Calculated properties

DFT (r2SCAN) run on h-BN (P63/mmc), O on N's site, net spin 0 μB at charge +1 and 1 μB at charge 0 (remark: from an extrapolated curve; such values missed their lab check) finished: E(q = 0, Req of q = +1) − E(q = 0, Req of q = 0) = 1.01 eV, Huang-Rhys parameter for charge state 0, from the relaxed geometry of charge state +1 = 20
HISS run on wurtzite gallium nitride, phosphorus–vacancy defect pair (P(N)–v(Ga)), total magnetic moment 1 μB for q = 0 and 0 μB for q = -1 (remark: the same atoms are lower as another defect; it has rearranged away from the named sites; such values missed their lab check) finished: E(q = 0, Req of q = -1) − E(q = 0, Req of q = 0) = 2.27 eV, E(q = -1, Req of q = 0) − E(q = -1, Req of q = -1) = 1.14 eV
HISS run on β-Ga2O3 (C2/m), Ca on Ga's site next to a vacancy of Ga, on the Ga site with 4 O neighbours at a mean 1.84 Å and the Ga site with 4 O neighbours at a mean 1.84 Å, net spin 3 μB at charge +3 and 4 μB at charge +2 (remark: it has rearranged away from the named sites; the same atoms are lower as another defect; the spin is unsure; one charge is never the lowest (negative U); such values missed their lab check) finished: E(q = +3, Req of q = +2) − E(q = +3, Req of q = +3) = 1.89 eV
DD-r2SCAN run on α-quartz silica (P3221), fluorine in an interstitial position, spin state with total moment 0 μB for defect charge +1 and 1 μB for defect charge 0, metastable form of the defect at charge +1 (remark: the same atoms are lower as another defect; such values missed their lab check) finished: E(q = 0, Req of q = +1) − E(q = 0, Req of q = 0) = 6.20 eV